We ran PBE on MgCdSn₂O₆ (magnesium cadmium tin oxide) (R3, #146) (at 8 GPa) and found that its static relative permittivity is 11.1.

When InTaO4 (Cmmm) (-2% biaxial strain in the (100) plane) is calculated with PBE, the static relative permittivity is 33.3.

When LaLuO₃ (lanthanum lutetium oxide) (P3m1, #156) is calculated with PBEsol, the static relative permittivity is 21.2. In experiments on LaLuO3 (perovskite, Pnma), the static permittivity is 22 (single crystal).

We ran PBE+D3(BJ) on WMoSe₂Te₂ (P-6m2, #187) (-0.75% biaxial strain in the (0001) plane) (remark: doubtful) and found that its static relative permittivity is 17.5.

We ran PBE on MgZn₂O₃ (magnesium zinc oxide) (P-3m1, #164) and found that its static relative permittivity is 21.7.

When rutile HfO₂ is calculated with LDA (remark: doubtful), the static relative permittivity is 25.1. In the lab, HfO2 (phase not stated) shows a static permittivity of 24.

We ran PBEsol on calcite-type AlBO₃ (R-3c, #167) and found that its static relative permittivity is 8.5.

When Sn₃Ge₃N₈ (Imm2, #44) is calculated with r²SCAN+D3(BJ)-ATM (remark: doubtful), the static relative permittivity is 17.3.